GLLB-SC predicts that triclinic C18H12F4 (space group P-1) (ε = +2% along [010], all other strain components zero) has a calculated minimum direct band gap of 2.473 eV.
DFT-LDA predicts that Ta3ReS6Se2 (space group Imm2) has a N(E) within ~0.4 eV of EF of 0.381 states/eV per atom.
rVV10 predicts that orthorhombic AgNCO (space group Cmcm) has a formation enthalpy of 0.3 eV per atom.
DFT-LDA gives Si3GeO8 (space group I-42m) (remark: doubtful: it includes the strain energy of another functional's geometry) a formation enthalpy of -2.6 eV per atom.